Task: estimate the DFT-r2SCAN result for barium pyrovanadate [C2/m, #12].
Answer: density 4.019 g/cm³, mean distance to the nearest neighbour 1.874 Å, lattice constant a 8.005 Å, lattice constant b 10.13 Å, lattice constant c 5.053 Å and β of the conventional cell 99.84 °

Q: What does DFT-r2SCAN give for Pb3SiGe4 [Amm2, #38]?
A: The density is 6.731 g/cm³, the mean distance to the nearest neighbour is 2.578 Å, the lattice constant a is 4.323 Å, the lattice constant b is 8.605 Å, the lattice constant c is 12.47 Å and the mean distance from the Pb site to its 4 nearest neighbours is 2.761 Å.

Q: What does DFT-r2SCAN give for Mn5NiSn2N2 (manganese nickel tin nitride) [I4/mmm, #139]?
A: The density is 7.405 g/cm³, the mean distance to the nearest neighbour is 2.192 Å, the lattice constant a is 5.749 Å, the lattice constant c is 8.126 Å, the mean distance from Mn to its 2 nearest neighbours is 2.041 Å and the mean distance from Ni to its 2 nearest neighbours is 1.991 Å.

Task: estimate the DFT-r2SCAN result for TiRuCoP2 [I-4m2].
Answer: density 6.899 g/cm³, mean distance to the nearest neighbour 2.335 Å, lattice constant a 3.717 Å, lattice constant c 9.399 Å and mean distance from the Ti site to its 16 nearest neighbours 2.919 Å

Q: What does DFT-PBEsol give for Na2HgBi intermetallic [Cmcm, #63]?
A: The density is 6.778 g/cm³, the mean distance to the nearest neighbour is 3.117 Å, the lattice constant a is 9.300 Å, the lattice constant b is 8.366 Å, the lattice constant c is 5.738 Å and the mean distance from the Hg site to its 4 nearest neighbours is 2.988 Å.

Task: estimate the DFT-r2SCAN result for TaPt2Ag intermetallic [I4/mmm, #139].
Answer: density 17.74 g/cm³, mean distance to the nearest neighbour 2.809 Å, lattice constant a 4.030 Å, lattice constant c 7.827 Å and mean distance from the Ta site to its 12 nearest neighbours 2.823 Å

Q: What does DFT-r2SCAN give for Ga3AlAs2Bi2 [Cmm2, #35]?
A: The density is 6.143 g/cm³, the mean distance to the nearest neighbour is 2.560 Å, the lattice constant a is 8.478 Å, the lattice constant b is 8.480 Å, the lattice constant c is 6.046 Å and the mean distance from the Bi site to its 4 nearest neighbours is 2.693 Å.

Task: estimate the DFT-r2SCAN result for Ta6AlSi (tantalum aluminum silicide) [Pm-3, #200].
Answer: density 13.96 g/cm³, mean distance to the nearest neighbour 2.636 Å, lattice constant a 5.139 Å and mean distance from the Si site to its 12 nearest neighbours 2.870 Å

Q: What does r2SCAN+D3(BJ) give for zirconium diselenide [P63/mmc, #194]?
A: The density is 5.387 g/cm³, the mean distance to the nearest neighbour is 2.709 Å, the lattice constant a is 3.692 Å, the lattice constant c is 13.02 Å and the shortest distance from Zr to another atom is 2.709 Å.
When ZrSe2 (P-3m1) is measured, the density is 5.47 g/cm³.

Task: estimate the DFT-r2SCAN result for AgLaSn intermetallic [I4/mmm, #139].
Answer: density 7.428 g/cm³, mean distance to the nearest neighbour 3.059 Å, lattice constant a 4.542 Å, lattice constant c 15.84 Å and mean distance from the Ag site to its 12 nearest neighbours 3.203 Å

Q: What does DFT-r2SCAN give for NbTiGe (niobium titanium germanide) [I4/mmm, #139]?
A: The density is 7.218 g/cm³, the mean distance to the nearest neighbour is 2.652 Å, the lattice constant a is 3.668 Å, the lattice constant c is 14.59 Å and the mean distance from the Ti site to its 12 nearest neighbours is 2.829 Å.

Task: estimate the DFT-r2SCAN result for FeIr2Rh2 intermetallic [Cm, #8] (remark: not the ground state).
Answer: density 15.66 g/cm³, mean distance to the nearest neighbour 2.661 Å, lattice constant a 8.471 Å, lattice constant b 3.818 Å, lattice constant c 5.991 Å and β of the conventional cell 135.0 °

Task: estimate the DFT-r2SCAN result for TiNi2Al [P4/mmm].
Answer: density 6.292 g/cm³, mean distance to the nearest neighbour 2.543 Å, lattice constant a 2.965 Å, lattice constant c 5.772 Å and mean distance from the Ti site to its 14 nearest neighbours 2.711 Å
Measurements on TiNi2Al (DO3, Fm-3m) find a density of 6.38 g/cm³.

Task: estimate the DFT-PBEsol result for V10AgAu intermetallic [C2/m, #12].
Answer: density 8.292 g/cm³, mean distance to the nearest neighbour 2.508 Å, lattice constant a 6.133 Å, lattice constant b 8.678 Å, lattice constant c 6.314 Å and β of the conventional cell 104.0 °

Task: estimate the DFT-r2SCAN result for Ta2Zr5 [I4/mmm].
Answer: density 8.902 g/cm³, mean distance to the nearest neighbour 3.014 Å, lattice constant a 3.335 Å, lattice constant c 27.44 Å and mean distance from the Zr site to its first shell of neighbours 3.211 Å

Task: estimate the DFT-r2SCAN result for InSr2O3Cl [P4/nmm, #129].
Answer: density 5.079 g/cm³, mean distance to the nearest neighbour 2.334 Å, lattice constant a 4.130 Å, lattice constant c 14.31 Å and mean distance from the Sr site to its first shell of neighbours 2.540 Å

Task: estimate the DFT-r2SCAN result for Zr2TiVN4 (zirconium titanium vanadium nitride) [P3m1, #156].
Answer: density 6.638 g/cm³, mean distance to the nearest neighbour 2.173 Å, lattice constant a 3.022 Å, lattice constant c 10.67 Å and mean distance from the V site to its 6 nearest neighbours 2.129 Å

Q: What does DFT-r2SCAN give for Ti4AuIn3 intermetallic [P4/mmm, #123]?
A: The density is 8.275 g/cm³, the mean distance to the nearest neighbour is 2.923 Å, the lattice constant a is 2.979 Å, the lattice constant c is 16.58 Å and the mean distance from the Ti site to its 12 nearest neighbours is 2.963 Å.

Task: estimate the DFT-PBEsol result for Mn2CoMoO6 (manganese cobalt molybdenum oxide) [R3, #146].
Answer: density 6.477 g/cm³, mean distance to the nearest neighbour 1.913 Å, lattice constant a 4.696 Å, lattice constant c 14.53 Å and mean distance from the Co site to its 6 nearest neighbours 1.999 Å

Task: estimate the DFT-r2SCAN result for ScPd4Au intermetallic [F-43m, #216].
Answer: density 11.14 g/cm³, mean distance to the nearest neighbour 2.748 Å, lattice constant a 7.356 Å and mean distance from the Pd site to its 6 nearest neighbours 2.601 Å

Task: estimate the DFT-r2SCAN result for CaNi2GaSi [I4mm].
Answer: density 5.336 g/cm³, mean distance to the nearest neighbour 2.456 Å, lattice constant a 4.008 Å, lattice constant c 9.892 Å and mean distance from the Ni site to its 4 nearest neighbours 2.320 Å

Q: What does DFT-r2SCAN give for WMo2Cr intermetallic [F-43m, #216] (-2.25% (001) biaxial strain)?
A: The density is 12.47 g/cm³, the mean distance to the nearest neighbour is 2.646 Å, the shortest distance from Mo to its first shell of neighbours is 2.646 Å, the longest distance from Mo to its first shell of neighbours is 2.646 Å and the strain normal to the (001) plane is 1.489 %.

Task: estimate the DFT-r2SCAN result for CaInLaGa intermetallic [F-43m, #216].
Answer: density 5.416 g/cm³, mean distance to the nearest neighbour 3.308 Å, lattice constant a 7.639 Å and mean distance from the In site to its 8 nearest neighbours 3.308 Å

Q: What does DFT-r2SCAN give for Mn2C [I4/mcm]?
A: The density is 7.162 g/cm³, the mean distance to the nearest neighbour is 2.167 Å, the lattice constant a is 4.999 Å, the lattice constant c is 4.523 Å and the mean distance from the Mn site to its 4 nearest neighbours is 2.167 Å.